First-principles data

Formula & Case & Theory & Remark & Result \\
\hline
bare W(110) & one impact of a neutral 50 eV Ar atom, incident along the normal, aimed at a point 0.1 Å from the middle of the widest gap between the top atoms, on a line that passes 1.57 Å from W at the top and 1.73 Å from W at the top, slab at 0 K, at the moment of the greatest force on the projectile & r²SCAN molecular dynamics & one trajectory, not a mean & force on the projectile 79.6 eV/Å; distance from the projectile to the nearest W atom 1.48 Å; depth of the projectile (below the host's highest atom, negative above it) 0.83 Å; kinetic energy of the projectile 2.74 eV \\
bare TiN(100) & one impact of a neutral 50 eV Ar atom, incident along the normal, on a line that passes 1.08 Å from N at the top and 1.12 Å from Ti 0.2 Å below the top, slab at 0 K, at the moment of the greatest force on the projectile & r²SCAN molecular dynamics & one trajectory, not a mean & force on the projectile 47.9 eV/Å; distance from the projectile to the nearest Ti atom 1.51 Å; depth of the projectile (below the host's highest atom, negative above it) -0.70 Å; kinetic energy of the projectile 20.91 eV \\
restructured amorphous Si$_3$N$_4$ with fluorine and NH & one impact of a neutral 35 eV Ar atom, polar angle 0°, aim 0.1 Å from highest Si, trajectory clearing F at 0.6 Å above the top by 0.69 Å and Si at 0.8 Å below the top by 0.10 Å, T$_{slab}$ = 0 K, at F$_{max}$ on the projectile & r²SCAN molecular dynamics & one trajectory, not a mean; a learned potential made the glass & force on the projectile 33.6 eV/Å; distance from the projectile to the nearest F atom 1.52 Å; depth of the projectile (below the host's highest atom, negative above it) -1.71 Å \\